Calculated properties

Within r²SCAN with semicore states, an O atom (bonded to 2 In and 2 Zn at 1.96 to 2.32 Å) in amorphous InGaZnO4 of low density (4.75 g/cm³) (defect-free, quenched sample 3) (remark: such values missed their lab check; a learned potential made the glass) is found to have a C_Q(¹⁷O) of 2.29 MHz.
Within ωB97X-D3(BJ), gaseous SnH3(OSiMe3) (name: trihydrido(trimethylsiloxo)tin) is found to have a zero point energy (ZPE) of 3.720 eV.
Within DFT (r2SCAN), Ti at the Cu(111)/TaN(0001) coincidence interface with Ta-terminated WC-type TaN (substituting on the most compressed Cu site, one solute atom per 0.66 nm², matched at 4:3 surface cells, rotated by 30°, TaN strained by -0.6% and -0.6%) (remark: not checked against measurements; an idealized interface, with no sites tried inside the TaN) is found to have an energy change on moving the solute from a substitutional site in bulk Cu to the segregation site of -0.16 eV.
Within B2GP-PLYP-D3(BJ)//ωB97X-D3(BJ), gaseous SO2Cl (name: chlorodioxosulfur) (remark: not checked against measurements) is found to have a vertical ionisation energy (VIE) of 10.97 eV, an IE_ad of 9.90 eV, a vertical first electron affinity of 3.12 eV and a vertical detachment energy of the anion of 4.64 eV.
the reaction SiBr2CH3* → CH3* + SiBr2* on Si/Ti-terminated C54-TiSi2(131) (axes a < b < c) was studied in optB88-vdW//rev-vdW-DF2 (remark: the same calculation in rev-vdW-DF2 missed its lab check; only an estimate, as no saddle converged; a reactant or product has no intact minimum), where its activation barrier relative to the adsorbed reactant equals 1.46 eV.
Within DFT (r2SCAN), interstitial O in 4H-SiC (P63mc) (4H polytype, charge 0, on the C site with 4 Si at 1.88 to 1.90 Å, atom: Si with 1 O at 1.59 Å and 3 C at 1.84 to 1.86 Å, 1.6 Å from the defect) is found to have a ground-state q_Bader(Si) of 2.85 e and a Δq_Bader(Si) relative to the pristine bulk of 0.12 e.
Within HSE06 on r²SCAN+rVV10 geometries, magnesium and tantalum co-doped AlN, hexagonal BN-like polymorph with planarity enforced, 4.17% and 2.08% of cation sites respectively (stress-free, Al45Mg2TaN48 SQS supercell, one configuration) (remark: not checked against measurements) is found to have a relative energy with respect to the wurtzite phase of 183.2 meV per formula unit.
the gas-phase ion-pair formation e⁻ + Fe(iPr-amd) → Fe⁻ + iPr-amd⁺ (rearranged) + e⁻ (iPr-amd: N,N'-diisopropylacetamidinato) was studied in B2GP-PLYP-D3(BJ)//ωB97X-D3(BJ) (remark: not checked against measurements; a ground state's spin is unsure), where its thermochemical onset at 0 K equals 8.22 eV.
Within r²SCAN+rVV10, an unsupported w-AlN(11-20) film (P6_3mc, 16 cation layers) (no adsorbates) (remark: this method missed its lab check) is found to have an interlayer relaxation between cation layers 7 and 8 relative to the bulk (numbered from the surface, averaged over both faces) of 0.0 % and an interlayer relaxation between cation layers 8 and 9 relative to the bulk (numbered from the surface, averaged over both faces) of 0.0 %.
Si–H oxidation in Si(SiH3)2(OH)–H (Si model cluster) by HO2⁻(aq) (stepwise oxidation mechanism, 3 additional explicit waters, etchant concentration 1 mol/L) was studied in ωB97M-V/SMD//B3LYP-D4 (remark: this method missed its lab check), where its overall free-energy barrier ΔG‡ (25 °C, largest climb from the reactants or any earlier minimum) equals 62.1 kJ mol⁻¹, its log10(k_Eyring/s⁻¹) per bond at 25 °C with 1 mol/L etchant equals 1.9 and its log k2 (Eyring, per bond, k2 in M⁻¹ s⁻¹, 25 °C, infinite dilution) equals 4.2.
Sn-doped tetragonal Hf0.5Zr0.5O2 (P42/nmc) with 6.25% of the cation sites substituted (on a (111) polar-phase template at 0% epitaxial strain, in its own energetically favored orientation, one Hf15Zr15Sn2O64 quasirandom configuration) was studied in r²SCAN+rVV10, where its ECN(Sn) equals 5.6, its mean bond length around Sn equals 2.061 Å, its ECN(Hf) equals 6.4, its mean bond length around Hf equals 2.131 Å, its ECN(Zr) equals 6.5 and its mean bond length around Zr equals 2.149 Å.
the Ru/o-Hf0.5Zr0.5O2/Ru stack in short circuit ((111)-oriented Pca2_1 film, (0001)-oriented metal) (6 cation planes thick, ordered alloy, hcp Ru strained to fit the film, abrupt single-domain model, polarization counted from cubic fluorite, with 1/2 O added for each outermost cation at its top interface, polarized toward the top interface, planes counted from the interface that the polarization points away from) was studied in r²SCAN+rVV10 (remark: not checked against measurements), where its layer-resolved out-of-plane cation–anion polar shift (cation layer 1) equals 0.18 Å, its layer-resolved out-of-plane cation–anion polar shift (cation layer 2) equals 0.20 Å, its layer-resolved out-of-plane cation–anion polar shift (cation layer 3) equals 0.20 Å, its layer-resolved out-of-plane cation–anion polar shift (cation layer 4) equals 0.20 Å, its layer-resolved out-of-plane cation–anion polar shift (cation layer 5) equals 0.20 Å and its layer-resolved out-of-plane cation–anion polar shift (cation layer 6) equals 0.20 Å.
Within optB88-vdW on rev-vdW-DF2 geometries, an ordered monolayer of the phosphonic acid C12H27O3P (R-PO(OH)2 → RPO3H* + ½ H2, R = dodecyl) on bare Cu(111) substrate (4.55 molecules/nm², 1 per cell) (remark: not checked against measurements; noisy by about 0.05 eV) is found to have a Φ_bare of 5.06 eV.
Within PBEsol on HSE06 geometries, the Ni_Si defect in Si-I (charge -2, spin 1, about C3v symmetry, nucleus: Si with 4 Si at 2.33 to 2.36 Å, 3.75 Å from the atom with the most spin, mean of 3 alike) (remark: the isotropic part lacks core polarization) is found to have a Fermi-contact hyperfine coupling a for silicon-29 of -10.4 MHz and an anisotropic ²⁹Si hyperfine constant b (A∥ = a + 2b) of -1.45 MHz.
Within r²SCAN with semicore states, an O atom (bonded to 1 In, 1 Ga and 2 Zn at 1.88 to 2.24 Å) in amorphous In-Ga-Zn oxide (In:Ga:Zn = 5:1:3) (defect-free, quenched sample 1) (remark: such values missed their lab check; a learned potential made the glass) is found to have a C_Q(¹⁷O) of -3.12 MHz.
the gas-phase reaction ReO3(OMe) → ReO3 + OMe was studied in r²SCAN-D4//PBE0-D3(BJ) (remark: not checked against measurements), where its bond dissociation energy at 298 K (as an enthalpy) equals 399.3 kJ mol⁻¹.
The Li_i defect in MoSi2 (I4/mmm) was studied in RPBE on r²SCAN geometries (remark: not checked against measurements; may not be converged with the cell's size), where its E_sol(Li) vs. bulk Li equals 3.31 eV.
(2,4-dimethylpentadienyl)(ethylcyclopentadienyl)ruthenium adsorbed on Si0.5Ge0.5(100)-(2×1), with one H on each dimer atom (coverage 0.82 per nm², intact) was studied in rev-vdW-DF2//r²SCAN+rVV10 (remark: not checked against measurements; one random arrangement of the alloy), where its electronic adsorption energy ΔE_ads, exothermic negative equals -0.56 eV.
C on Al's site next to C on O's site in α-Al2O3 (R-3c) (charge -1, atom: C with 1 C at 1.32 Å and 3 Al at 1.94 to 2.08 Å, part of the defect) was studied in r²SCAN ΔSCF (remark: such values missed their lab check; less sure, as charge may have moved towards the hole), where its C 1s core-level shift with respect to C_Al in the +1 charge state equals -10.67 eV and its final-state relaxation contribution to the C 1s BE shift (reference: C on the Al sublattice at charge +1) equals -0.48 eV.
Within r²SCAN+rVV10//rev-vdW-DF2, the reaction CO2* → CO* + O* on Si-terminated NbSi2(10-12) (remark: the same calculation in rev-vdW-DF2 missed its lab check; the surface itself rearranges) is found to have an activation barrier relative to the adsorbed reactant of 0.15 eV.
Within RPBE//rev-vdW-DF2, the reaction CHCCHCHCHCHO* → CHCCHCCHCHO* + H* on Ru(0001) (remark: not checked against measurements) is found to have a ΔE_rxn (species adsorbed separately) of -0.25 eV.
Within DFT (LDA), CdHfO3 (R3c) (remark: not checked against measurements) is found to have a static dielectric constant (at 0 K) of 23.7.
The reaction O-H* + Hf(NMe2)4 → O-Hf(NMe2)3* + HNMe2 (Hf(NMe2)4 = tetrakis(dimethylamido)hafnium) at a full inhibitor layer of trimethoxy(propyl)silane (bound by Si(nPr)(OMe)3 + H* → SiC5H13O2* + CH4O; 2.0 per nm²), less one molecule per cell, on a-TiO2 (4.1 OH/nm²) (1.46 nm² periodic slab model) was studied in r²SCAN+rVV10 (remark: not checked against measurements; from a constrained structure, not a true saddle; one patch of a glass that a learned potential made), where its transition-state level, with the zero of energy at the separated reactants equals -0.88 eV, its activation energy Ea referenced to the adsorbed state equals 0.04 eV and its shift of the transition-state energy by the inhibitor, inhibited less uninhibited surface, each at its best site equals 1.31 eV.
Within r²SCAN+rVV10, Rh single atom on freestanding graphene with a one-hexagon pore whose 6 edge atoms are singly passivated by F (where the adatom comes to rest) (remark: this method missed its lab check) is found to have an atom–sheet distance, measured from the sheet's mid-plane of 1.88 Å.
The reaction Mo(cht)(CO)3 → Mo(cht)(CO)2* + CO (Mo(cht)(CO)3 = tricarbonyl(cycloheptatriene)molybdenum) at a full inhibitor layer of bis(dimethylamino)dimethylsilane (bound by SiMe2(NMe2)2 + H* → SiC4H12N* + C2H7N; 2.1 per nm²) on a-SiO2 (4.1 OH/nm²) (in-plane cell area 1.45 nm², pressure of the gas 10 Pa) was studied in transition-state theory on r²SCAN+rVV10 (remark: not checked against measurements; an unconfirmed saddle; one patch of a glass that a learned potential made; other bonds change too; the slab has a lower form; with estimated vibrations), where its log10 of the pre-exponential factor for the reaction from the adsorbed state in s⁻¹ at 250 °C equals 12.8 and its log10 k_fwd (k_fwd in s⁻¹, adsorbed reactant) at 250 °C equals -9.1.
Within PBEsol + transition-state theory with r²SCAN vibrations, the Al adatom on Al-terminated θ-CuAl2(001) (ideal bulk truncation, energetically most favorable termination) (remark: the same calculation in r2SCAN missed its lab check on pure metals' adatoms) is found to have a decimal logarithm of the defect diffusivity in cm²/s at 300 °C of -6.1, a base-10 logarithm of the surface mass-transport coefficient δD in cm³ s⁻¹ at 100 °C, stoichiometric material of -22.7, a base-10 logarithm of the surface mass-transport coefficient δD in cm³ s⁻¹ at 300 °C, stoichiometric material of -17.9 and a base-10 logarithm of the surface mass-transport coefficient δD in cm³ s⁻¹ at 400 °C, stoichiometric material of -16.5.
Within RPBE-D3//r²SCAN+rVV10, the β-Si3N4(0001) surface bearing 6.0 OH and 6.0 NH per nm², with adsorbed N2 (molecular adsorption, coverage 0.67 nm⁻²) (remark: not checked against measurements; the surface is metastable, as it has a lower form) is found to have an electronic adsorption energy ΔE_ads, exothermic negative of -0.15 eV.
Within r²SCAN+rVV10, yttrium-doped tetragonal HfO2 (space group P42/nmc) with Y on 6.25% of its cation sites and compensating vacancies on 1.56% of its O sites (on a (111) polar-phase template at -3% epitaxial strain, in its own energetically favored orientation, one Hf30Y2O63 quasirandom configuration) (remark: the tetragonal cell is distorted, and is tetragonal only on average) is found to have a theoretical density of 9.974 g/cm³ and an effective frequency of the polar lattice vibrations of 276 cm⁻¹.
the antipolar Pbca polymorph of ZrO2 co-substituted with yttrium (3.12% of metal sites) and scandium (3.12% of metal sites) and compensated by oxygen vacancies (1.56% of oxygen sites) (stress-free, Zr30YScO63 SQS supercell, one configuration) was studied in DFT (r2SCAN) (remark: not checked against measurements), where its smallest of the three pseudocubic lattice parameters equals 5.057 Å, its intermediate edge length of the pseudocubic cell equals 5.118 Å and its maximum pseudocubic lattice parameter equals 5.271 Å.
Within PBE0-D3(BJ)//ωB97X-D3(BJ), the gas-phase dissociative electron attachment e⁻ + Zr(NMe2)(OH) → Zr(NMe2) + OH⁻ (remark: not checked against measurements; a ground state's spin is unsure) is found to have a thermochemical onset at 0 K of 3.87 eV.
Within HSE06-D3(BJ)//r²SCAN+rVV10, the etch step *Mg + *OH + HCl(g) → *Mg-Cl + H2O(g) (HCl turning OH into H2O; once the site has reacted with 1 HCl) on adsorbate-free MgO(100) (lateral cell size: 1.41 nm²) is found to have a calculated Eg of the thin slab before reaction, surface states included of 4.89 eV, a pre-reaction highest occupied energy level of the slab with respect to vacuum of -6.97 eV, a vacuum-referenced lowest unoccupied eigenvalue of the slab prior to the step of -2.09 eV, a calculated Eg of the thin slab at the TS, surface states included of 4.88 eV, a calculated electronic band gap of the thin slab model at the end of the step, including surface states, with any evolved gas removed of 4.06 eV and an E_HOMO of the reacted slab (E_vac = 0, any gas product removed) of -6.57 eV.
The reaction Mo(PhEt)2 → C16H19Mo* + H* (by C-H scission; Mo(PhEt)2 = bis(ethylbenzene)molybdenum) at a full inhibitor layer of butylphosphonic acid (bound by BuPO3H2 → PC4H10O3* + ½ H2; 5.9 per nm²) on clean molybdenum (110) surface (1.54 nm² periodic slab model) was studied in optB88-vdW//r²SCAN+rVV10 (remark: not checked against measurements; from a constrained structure, not a true saddle; the inhibitors move aside, over an unknown barrier), where its transition-state level, with the zero of energy at the separated reactants equals 10.71 eV, its activation energy Ea referenced to the adsorbed state equals 11.41 eV and its shift of the transition-state energy by the inhibitor, inhibited less uninhibited surface, each at its best site equals 13.58 eV.